Computed values

| Crystal | Case | Theory | Length of the shortest adsorbate-to-surface H-Pt bond [Å] | Maximum adsorption-induced C–H bond length change [Å] | Largest adsorption-induced change in C-C bond length [Å] |
|---|---|---|---|---|---|
| C2H6 adsorbed on bare Pt(111) | coverage 0.94 per nm², intact | r2SCAN+rVV10 | 2.36 | 0.015 | -0.005 |